Computed values

Calculations on monoclinic SrH2PbO2Cl2 [Cm] with MACE-MPA-0+D3(BJ) (machine-learned potential) yield a maximum phonon frequency at Γ (simulation cell) of 3674 cm-1. Calculations on NaLiAu2F8 [C2/m] with r²SCAN yield a maximum phonon frequency at Γ (simulation cell) of 604.6 cm-1. With PET-OMat-S (machine-learned potential), we obtain for L10 IrMn [P4/mmm] (+1.8% shear strain between [110] and [001]) a maximum phonon frequency at Γ (simulation cell) of 251.2 cm-1, a strain-induced change in total energy of 2.346 meV atom⁻¹ and a τ of 3.103 GPa. Calculations on triclinic KNaTeBrCl5 [P1] with r²SCAN yield a maximum phonon frequency at Γ (simulation cell) of 267.3 cm-1 and an alloy formation enthalpy from the P312 parent compounds KNaTeBr6 and KNaTeCl6 of 0.075 meV atom⁻¹. Calculations on W3Si2Ge4 [C2] with HSE yield a maximum phonon frequency at Γ (simulation cell) of 370.0 cm-1 and an alloy formation enthalpy from the P6222 parent compounds WSi2 and WGe2 of 25.16 meV atom⁻¹. Calculations on triclinic MgCd3HgO5 [P1] with r²SCAN yield a maximum phonon frequency at Γ (simulation cell) of 520.2 cm-1. With r2SCAN+D3(BJ), we obtain for trigonal GeGaSbS [P3m1] a maximum phonon frequency at Γ (simulation cell) of 303.7 cm-1. With PET-OMat-S (machine-learned potential), we obtain for FeS [P63/mmc] a maximum phonon frequency at Γ (simulation cell) of 334.8 cm-1. With r2SCAN+D3(BJ), we obtain for P2S [P21/m] a maximum phonon frequency at Γ (simulation cell) of 497.4 cm-1. Calculations on tetragonal Cd2AsAt [I-42d] with HSE yield a maximum phonon frequency at Γ (simulation cell) of 244.1 cm-1. With HSE, we obtain for monoclinic MgGeSbAsO8 [Cm] a maximum phonon frequency at Γ (simulation cell) of 948.2 cm-1 and an alloy formation enthalpy from the C2/m parent compounds MgGeSb2O8 and MgGeAs2O8 of 17.56 meV atom⁻¹. Calculations on triclinic ordered Ag2Sn0.5Ge0.5 [P1] with SevenNet-l3i5 (machine-learned potential) yield a maximum phonon frequency at Γ (simulation cell) of 121.7 cm-1 and an alloy formation enthalpy from the C2/m parent compounds Ag2Sn and Ag2Ge of -0.033 meV atom⁻¹.